{"formula": "Ge1 S1 Se1", "sg": "P3m1, no. 156", "xc": "SevenNet-l3i5+D3(BJ) (machine-learned potential)", "mean atomic volume [Å3/atom]": 20}
{"formula": "Mo2 S7 Te1 V2", "sg": "P3m1, no. 156", "xc": "PBE+D3(BJ)", "unit-cell parameter a [angstrom]": 3.191, "cell parameter along the c axis [angstrom]": 23.93, "ρ [g/cc]": 5.081, "mean nearest-neighbor separation [angstrom]": 2.402}
{"formula": "Au4NiAgSn6", "sg": "P3m1", "xc": "PBEsol", "formation energy [eV per atom]": -0.2}
{"formula": "GST-124", "case": "2D sheet", "xc": "MS2", "remark": "doubtful", "electron affinity (EA) [eV]": 4.7}
{"formula": "Al1 Cu1 N2 Rb1", "sg": "P-4m2, no. 115", "case": "+1% isotropic strain within the (001) plane", "xc": "AM05", "near-Fermi-level density of states (DOS, window half-width ≈ 0.2 eV) [states/eV per atom]": 0.608, "spin polarization P close to the Fermi level [%]": 14.94, "largest atomic spin magnetic moment [Bohr magnetons]": 0.154}
{"formula": "Ga1 In1 N2", "sg": "Cmmm, no. 65", "xc": "PET-OMat-S (machine-learned potential)", "formation energy [eV per atom]": 0.2}
{"formula": "Ag1 Au1 Li1 Sn1", "sg": "F-43m, no. 216", "xc": "PET-OMat-S (machine-learned potential)", "formation energy [eV per atom]": -0.3}
{"formula": "SnAs2S2Te2", "sg": "I-4m2", "xc": "PBE", "ρ [g/cc]": 5.424, "mean nearest-neighbor separation [angstrom]": 2.729, "unit-cell parameter a [angstrom]": 5.825, "cell parameter along the c axis [angstrom]": 10.61, "average first-shell bond length around the As site [angstrom]": 2.820}
{"formula": "Ba2 O6 Ti1 Zr1", "sg": "P4/mmm, no. 123", "case": "+1% strain applied along the [001] axis", "xc": "PBEsol", "remark": "doubtful", "directionally averaged hole effective mass (harmonic mean) [mₑ]": 1.254}
{"formula": "Fe2 Pd1 Pt1", "sg": "I4/mmm, no. 139", "xc": "SevenNet-0 (machine-learned potential)", "arithmetic mean of the Voigt and Reuss shear moduli [GPa]": 60.09, "isotropic Young's modulus in the Voigt–Reuss–Hill (VRH) scheme [GPa]": 155.6, "maximum phonon frequency at Γ (simulation cell) [cm^-1]": 184.7, "ΔE relative to the Pmmm configuration [meV atom⁻¹]": 2.163}
{"formula": "Cu1 H2 Na1 O2", "sg": "Pccm, no. 49", "xc": "r²SCAN", "remark": "doubtful: it relaxed to a cell whose proportions differ from the given one's by over 8%", "computed energy gap [eV]": 0.5}
{"formula": "defect chalcopyrite CdIn2Te4", "sg": "I-4", "case": "+0.8% uniaxial strain along [001]", "xc": "PBEsol", "directionally averaged hole effective mass (harmonic mean) [mₑ]": 0.168, "E_strain [meV atom⁻¹]": 0.160, "uniaxial tensile stress (negative in compression) [GPa]": 0.190}
{"formula": "potassium iodide", "sg": "Fm-3m, no. 225", "xc": "HSE06@PBE", "computed energy gap [eV]": 4.8, "observed": "band gap 6.34 eV (rock salt, mostly low-temperature values)"}
{"formula": "Ag4 Er1 Re1", "sg": "F-43m, no. 216", "xc": "PBEsol", "ρ [g/cc]": 12.09, "mean nearest-neighbor separation [angstrom]": 2.816, "unit-cell parameter a [angstrom]": 7.554, "average distance from the Ag site to its 6 nearest neighbors [angstrom]": 2.671}
{"formula": "B1 magnesium telluride", "case": "P3221 starting geometry", "xc": "LDA", "remark": "doubtful: it includes the strain energy of another functional's geometry", "E − E_rocksalt [meV atom⁻¹]": 2.25}
{"formula": "tetrachlorotitanium", "sg": "P2/c, no. 13", "case": "constrained to the ZrCl4 lattice", "xc": "LDA", "computed energy gap [eV]": 2.3}